crystal & case & functional & remark & result \\
\hline
adsorbate-free Cu(100) surface & ordered monolayer of the alkyne C14H26 (R-C≡CH → RCC* + ½ H2, R = dodecyl), grafting density 5.26 molecules/nm², 2 per simulation cell & BEEF-vdW on rev-vdW-DF2 geometries & not checked against measurements & reaction energy per molecule (from the uncoated surface and the gas, negative if favourable) -1.34 eV; work function of the uncoated surface 4.73 eV \\
TiO₂ (anatase, (101) surface, no adsorbates) & ordered monolayer of the sulfonic acid C4H10O3S (R-SO3H → RSO3* + H*, R = butyl, H* on a surface anion), grafting density 3.45 molecules/nm², 2 per simulation cell & r2SCAN+rVV10 on rev-vdW-DF2 geometries & not checked against measurements & reaction energy per molecule (from the uncoated surface and the gas, negative if favourable) -2.24 eV \\
bare (001) surface of the monoclinic polymorph of HfO₂ & ordered monolayer of the amine C8H19N (R-NH2 → RNH2*, R = octyl), grafting density 2.53 molecules/nm², 2 per simulation cell & r2SCAN+rVV10 on rev-vdW-DF2 geometries & not checked against measurements; includes a rearrangement of the surface & reaction energy per molecule (from the uncoated surface and the gas, negative if favourable) -2.50 eV \\
clean α-Al₂O₃(0001) surface & ordered monolayer of the carboxylic acid C12H24O3 (R-COOH → RCOO* + H*, R = 11-hydroxyundecyl, H* on a surface anion), grafting density 2.56 molecules/nm², 1 per simulation cell & rev-vdW-DF2 & not checked against measurements & reaction energy per molecule (from the uncoated surface and the gas, negative if favourable) -3.09 eV; reaction energy per area (from the uncoated surface and the gas, negative if favourable) -7.9 eV/nm² \\
bare Mo(110) & ordered monolayer of the phosphonic acid C12H27O3P (R-PO(OH)2 → RPO3H* + ½ H2, R = dodecyl), 4.09 molecules per nm², 2 per cell & rev-vdW-DF2 & not checked against measurements & reaction energy per molecule (from the uncoated surface and the gas, negative if favourable) -3.65 eV; reaction energy per area (from the uncoated surface and the gas, negative if favourable) -14.9 eV/nm²; work function of the uncoated surface 4.83 eV \\